tetragonal Mg₂IrPtCu₄ [I4/mmm, #139]; SevenNet-l3i5 (machine-learned potential); lowest optical-branch frequency at the BZ center (negative for an imaginary mode) 48.71 cm⁻¹
trigonal YScCu₂Ga₂ [P3̄m1, #164], under 3 GPa; PBEsol; average volume per atom 16.8 Å3/atom
orthorhombic AlB₂N₃ [Cmc2₁, #36], (001)-plane biaxial strain: +2%; r2SCAN; average volume per atom 7.4 Å3/atom
cubic Ta₂WTi [F4̄3m, #216]; r2SCAN (remark: without LO-TO splitting); highest Γ-point phonon frequency 228 cm⁻¹